r2SCAN meta-GGA predicts that a substitutional tin impurity at the aluminum site (9-fold site) in PdAl5 in I4/mcm (1 of 40 replaced) has a density of states within about 0.4 eV of the Fermi level of 0.241 states/eV per atom.
r2SCAN meta-GGA predicts that P substituting for S (next to 2 Sn and 1 Zr) in a sheet of ZrSnS2Te2 (1 in 12) (remark: doubtful) has a work function of 5.7 eV.
r2SCAN+D4 gives the (11-20) surface of Ba4SSe3 in R-3m (11.5 Å film) an electron affinity of 2.0 eV.
PET-OMat-S (machine-learned potential) predicts that Ni2Sn3 in P63/mmc has a bulk modulus of 94 GPa.